Calculated properties

Task: estimate the r2SCAN meta-GGA result for La2MgAu4Ge3 in P-4m2.
Answer: bare Drude plasma energy 4.06 eV, lowest unscreened intraband plasma energy over electric-field directions 3.83 eV, energy of the lowest-lying plasmon 12.75 eV, percentage of solar radiation absorbed by an opaque slab 44 %, daylight transmittance of a 10 nm film 25 % and bandwidth of hyperbolic dispersion 0.00 eV

Task: estimate the r2SCAN meta-GGA result for Sr3In9Ga2 in Immm.
Answer: bare Drude plasma energy 4.10 eV, lowest unscreened intraband plasma energy over electric-field directions 3.48 eV, energy of the lowest-lying plasmon 11.14 eV, −Re(ε)/Im(ε) at a wavelength of 633 nm 0.33, percentage of solar radiation absorbed by an opaque slab 31 % and daylight transmittance of a 10 nm film 17 %

Q: What does r2SCAN meta-GGA give for CaIr4Si3 in P4/mmm?
A: The bare Drude plasma energy is 5.15 eV, the lowest unscreened intraband plasma energy over electric-field directions is 4.70 eV, the energy of the lowest-lying plasmon is 21.16 eV, the percentage of solar radiation absorbed by an opaque slab is 42 %, the daylight transmittance of a 10 nm film is 31 % and the bandwidth of hyperbolic dispersion is 0.00 eV.

Task: estimate the r2SCAN meta-GGA result for LuNi in Pnma.
Answer: bare Drude plasma energy 4.07 eV, lowest unscreened intraband plasma energy over electric-field directions 3.05 eV, energy of the lowest-lying plasmon 14.32 eV, −Re(ε)/Im(ε) at a wavelength of 633 nm 0.22, percentage of solar radiation absorbed by an opaque slab 39 % and daylight transmittance of a 10 nm film 24 %